RPBE-D3//r2SCAN+rVV10 predicts that W(NtBu)2(NMe2)2 adsorbed on fluorinated bixbyite In2O3(111), with 3.4 bridging F per nm² (coverage 0.56 per nm², intact) (remark: not checked against measurements; a bond of the surface opens) has an adsorption energy (negative if bound) of -1.33 eV.
ωB97M-V//r2SCAN+rVV10 gives BCl$_3$ on an isolated monolayer of MoSe$_2$ (molecular adsorption, coverage 0.66 nm⁻²) (remark: not checked against measurements) an adsorption energy (negative if bound) of -0.44 eV.
r2SCAN+rVV10 gives EtSH adsorbed on bare Nb(110) (coverage 0.81 per nm², intact) (remark: this method missed its lab check; at best metastable, as a reacted form is lower in r2SCAN+rVV10) an adsorption energy (negative if bound) of -1.81 eV.
ωB97M-V//r2SCAN+rVV10 predicts that Ti(NMe2)4 adsorbed on hydroxylated β-Ga2O3(010), with 5.8 terminal OH and 5.8 bridging OH per nm² (molecular adsorption, coverage 0.73 nm⁻²) (remark: not checked against measurements; partly dissociated, with a bond stretched by over 18%; at best metastable, as a reacted form is lower in r2SCAN+rVV10) has an adsorption energy (negative if bound) of -1.29 eV.
ωB97M-V//r2SCAN+rVV10 gives HNMe2 adsorbed on AlN(10-10), with one F on each top Al and one H on each top N (molecular adsorption, coverage 1.08 nm⁻²) (remark: not checked against measurements) an adsorption energy (negative if bound) of -0.82 eV.
ωB97M-V//r2SCAN+rVV10 gives EtSH adsorbed on fluorinated anatase TiO2(001), with 4.7 terminal F per nm² (molecular adsorption, coverage 0.78 nm⁻²) (remark: not checked against measurements; the real surface's reconstruction is left out) an adsorption energy (negative if bound) of -0.89 eV.
r2SCAN+rVV10//rev-vdW-DF2 gives AlI3 adsorbed on Al-terminated θ-CuAl2(001) precovered with 1.1 iPr-amd per nm² (1.83 nm² cell, iPr-amd: N,N'-diisopropylacetamidinate) (remark: the same calculation in rev-vdW-DF2 missed its lab check on clean surfaces; the surface itself rearranges) an adsorption energy (negative if bound) of -2.32 eV.
r2SCAN+rVV10//rev-vdW-DF2 predicts that SiHCl$_3$ on the Si-terminated IrSi(011) surface (axes b < a < c) with a precoverage of 7.6 Cl per nm² (surface cell area 1.57 nm²) (remark: the same calculation in rev-vdW-DF2 missed its lab check on clean surfaces) has an adsorption energy (negative if bound) of -0.32 eV and a change in adsorption energy from the clean surface (positive if weaker) of 0.22 eV.
ωB97M-V//r2SCAN+rVV10 predicts that Si(OEt)4 adsorbed on aminated monoclinic HfO2(001), with 3.8 bridging NH2 and 3.8 bridging OH per nm² (molecular adsorption, coverage 0.95 nm⁻²) (remark: not checked against measurements; the surface is metastable, as it has a lower form) has an adsorption energy (negative if bound) of -1.63 eV.
r2SCAN+rVV10//rev-vdW-DF2 gives H$_2$O on NbSi$_2$(10$\bar{1}$2) with Si termination and an O precoverage of 13.7 per nm² (surface cell area 1.53 nm²) (remark: the same calculation in rev-vdW-DF2 missed its lab check on clean surfaces; the surface itself rearranges; the layer rearranges into a lower form than its reference; the layer has a lower arrangement that the search missed; may include a further rebuilding of the surface) an adsorption energy (negative if bound) of -1.20 eV and a change in adsorption energy from the clean surface (positive if weaker) of -0.65 eV.
rev-vdW-DF2 predicts that BCl$_3$ adsorbate on the clean (0001) surface of rhenium (molecular adsorption, coverage 0.95 nm⁻²) (remark: the same calculation in r2SCAN+rVV10 missed its lab check; at best metastable, as a reacted form is lower in r2SCAN+rVV10) has an adsorption energy (negative if bound) of -1.77 eV.
HSE06-D3//r2SCAN+rVV10 gives WF$_6$ adsorbed on fluorinated α-Al$_2$O$_3$(1$\bar{1}$02) with 8.2 terminal F and 8.2 bridging F per nm² (molecular adsorption, coverage 0.82 nm⁻²) (remark: not checked against measurements; the surface is metastable, as it has a lower form; a bond of the surface opens) an adsorption energy (negative if bound) of -0.89 eV.
r2SCAN+rVV10 predicts that MoCl$_5$ adsorbed on hydroxylated hexagonal La$_2$O$_3$(0001) with 10.0 OH per nm² (molecular adsorption, coverage 0.83 nm⁻²) (remark: not checked against measurements; one of several forms of this termination; the surface is metastable, as it has a lower form; a bond of the surface opens) has an adsorption energy (negative if bound) of -4.52 eV.
rev-vdW-DF2 gives O$_3$ adsorbed on Ru(0001) precovered with 3.1 Me-amd per nm² (1.59 nm² cell, Me-amd: N,N'-dimethylacetamidinate) (remark: this method missed its lab check on clean surfaces; includes a transfer of charge that depends on the cell, and is probably overstated; an adsorbed state may be short-lived; only a state on top of the layer, and a chemisorbed one may have been missed; it may split as it lands) an adsorption energy (negative if bound) of -1.70 eV.
r2SCAN+rVV10//rev-vdW-DF2 predicts that Al(N(CH3)2)3 adsorbed on Al/Sc-terminated Al3Sc(111) precovered with 3.4 N(CH3)2 per nm² (2.03 nm² cell) (remark: the same calculation in rev-vdW-DF2 missed its lab check on clean surfaces) has an adsorption energy (negative if bound) of -0.62 eV.
optB88-vdW//rev-vdW-DF2 gives AlH2(acac) adsorbed on Al/Cu-terminated η2-CuAl(001) (axes b < c < a) (acac: acetylacetonate) (remark: the same calculation in rev-vdW-DF2 missed its lab check) an adsorption energy (negative if bound) of -2.89 eV and a formation energy (against Al(s), CH4(g), H2O(g) and H2(g)) of 1.00 eV.
r2SCAN+rVV10 predicts that CH$_4$ adsorbed at the bare (100) facet of ZrN (molecular adsorption, coverage 0.73 nm⁻²) (remark: this method missed its lab check; the program warned about an electronic state) has an adsorption energy (negative if bound) of -0.29 eV.
r2SCAN+rVV10//rev-vdW-DF2 predicts that MoOCl$_4$ on Mo$_3$Si(110) with Si termination and an Mo precoverage of 17.7 per nm² (surface cell area 1.35 nm²) (remark: the same calculation in rev-vdW-DF2 missed its lab check on clean surfaces; an adsorbed state may be short-lived; it may split as it lands) has an adsorption energy (negative if bound) of -8.69 eV and a change in adsorption energy from the clean surface (positive if weaker) of -5.02 eV.
RPBE//rev-vdW-DF2 predicts that C$_2$H$_4$ adsorbed on the mixed aluminum/rhodium-terminated (110) face of RhAl already covered with 4.0 Al(CH$_3$) species per square nanometer (surface cell area 1.01 nm²) (remark: the same calculation in rev-vdW-DF2 missed its lab check on clean surfaces; the layer rearranges into a lower form than its reference) has an adsorption energy (negative if bound) of -0.18 eV and a change in adsorption energy from the clean surface (positive if weaker) of 0.28 eV.
RPBE-D3//r2SCAN+rVV10 predicts that Si(OEt)4 adsorbed on Ge(100)-(2×1), with one OH and one H on each dimer, and every OH on the same side of the row (coverage 0.78 per nm², intact) (remark: not checked against measurements) has an adsorption energy (negative if bound) of -0.92 eV.
rev-vdW-DF2//r2SCAN+rVV10 predicts that Mo(CO)6 adsorbed on an α-cristobalite SiO2(101) slab carrying 4.9 F per nm² (adsorbed as the whole molecule, 0.61 per square nanometre) (remark: not checked against measurements) has an adsorption energy (negative if bound) of -0.39 eV.
rev-vdW-DF2 predicts that C2H6 adsorbed on Al-terminated NiAl(100) (remark: this method missed its lab check) has an adsorption energy (negative if bound) of -0.18 eV and a formation energy (against CH4(g) and H2(g)) of 0.53 eV.
r2SCAN+rVV10//rev-vdW-DF2 predicts that H$_2$O$_2$ adsorbed on the Mo(110) surface precovered with 4.5 × 10^14 N(CH$_3$)$_2$/cm² (surface cell area 1.12 nm²) (remark: the same calculation in rev-vdW-DF2 missed its lab check on clean surfaces) has an adsorption energy (negative if bound) of -0.43 eV.
r2SCAN+rVV10//rev-vdW-DF2 gives AlH(CH$_3$)$_2$ adsorbed on the mixed aluminum/cobalt-terminated (110) face of CoAl already covered with 3.3 CH$_2$CHCH$_2$ species per square nanometer (surface cell area 0.91 nm²) (remark: the same calculation in rev-vdW-DF2 missed its lab check on clean surfaces; the slab's lower magnetic state isn't used) an adsorption energy (negative if bound) of -2.82 eV.
rev-vdW-DF2 predicts that adsorbed HF on the silicon-terminated (111) surface of C54-phase TiSi$_2$ already bearing 15.4 fluorine adatoms per square nanometer (surface cell area 1.36 nm²) (remark: this method missed its lab check on clean surfaces; the surface itself rearranges; the layer rearranges into a lower form than its reference; the layer has a lower arrangement that the search missed; may include a further rebuilding of the surface) has an adsorption energy (negative if bound) of -0.33 eV and a change in adsorption energy from the clean surface (positive if weaker) of -0.12 eV.
r2SCAN+rVV10 gives Ti(OiPr)4 adsorbed on fluorinated rutile SnO2(110), with 4.7 terminal F and 4.7 bridging F per nm² (coverage 0.58 per nm², intact) (remark: not checked against measurements; the gap nearly closes, so it's sensitive to the cell and method; depends on the slab's thickness) an adsorption energy (negative if bound) of -1.26 eV.
rev-vdW-DF2 predicts that CH3 adsorbed on Ir(100) (remark: this method missed its lab check) has an adsorption energy (negative if bound) of -2.37 eV and a formation energy (against CH4(g) and H2(g)) of 0.09 eV.
vdW-DF2 gives (benzene)(1,3-cyclohexadiene)ruthenium adsorbed on bare W(110) (molecular adsorption, coverage 0.88 nm⁻²) (remark: the same calculation in r2SCAN+rVV10 missed its lab check; partly dissociated, with a bond stretched by over 18%) an adsorption energy (negative if bound) of -2.91 eV.
optB88-vdW//rev-vdW-DF2 predicts that adsorbed RuO$_4$ on the mixed Ru/Si-terminated (110) surface of CsCl-type RuSi with a precoverage of 12.3 H atoms per nm² (surface cell area 0.97 nm²) (remark: the same calculation in rev-vdW-DF2 missed its lab check on clean surfaces; the surface itself rearranges; the layer rearranges into a higher form than its reference, and a lower one may exist; an adsorbed state may be short-lived) has an adsorption energy (negative if bound) of -4.73 eV and a change in adsorption energy from the clean surface (positive if weaker) of 0.52 eV.
ωB97M-V//r2SCAN+rVV10 gives tris(silyl)amine on bare In$_{0.5}$Ga$_{0.5}$As(110) (molecular adsorption, coverage 0.69 nm⁻²) (remark: the same calculation in r2SCAN+rVV10 missed its lab check; the alloy is an ordered stand-in) an adsorption energy (negative if bound) of -0.85 eV.
r2SCAN+rVV10 gives HBr on hydroxylated SrO-terminated tetragonal SrTiO$_3$(001) with 3.3 μ2-OH (Sr–OH–Sr) and 3.3 lattice OH per nm² (molecular adsorption, coverage 0.83 nm⁻²) (remark: not checked against measurements; the real surface's reconstruction is left out; the surface is metastable, as it has a lower form; at best metastable, as a reacted form is lower in r2SCAN+rVV10) an adsorption energy (negative if bound) of -0.40 eV.
RPBE//rev-vdW-DF2 gives SiH3N(CH3)2 adsorbed on Si-terminated tetragonal MoSi2(112) precovered with 6.5 Br per nm² (1.24 nm² cell) (remark: the same calculation in rev-vdW-DF2 missed its lab check on clean surfaces; the surface itself rearranges; the layer rearranges into a higher form than its reference, and a lower one may exist; the layer has a lower arrangement that the search missed) an adsorption energy (negative if bound) of 1.62 eV and a change in adsorption energy from the clean surface (positive if weaker) of 1.84 eV.